DFT results

We ran MACE-MPA-0 (machine-learned potential) on Li5SbO5 (C2/m) and found that its energy of formation is -2.00 eV per atom.
When MnSnCl6 (P312) is calculated with MACE-MPA-0 (machine-learned potential) (remark: not the ground state), the energy of formation is -1.06 eV per atom.